First-principles data

| crystal | space group | system | functional | result | experimental value |
|---|---|---|---|---|---|
| ordered In0.5Ga0.5N(110) surface | I-42d | 5.1 Å thick | PBE0@PBE | ionization potential 6.44 eV | - |
| rocksalt rubidium fluoride | Fm-3m | - | HSE06@PBE | calculated band gap 7.79 eV | band gap 10.3 eV (NaCl structure) |